PET-OMAD-S (machine-learned potential) run on CuAgAl12 (C2/m) finished: energy of formation = 0.0 eV/atom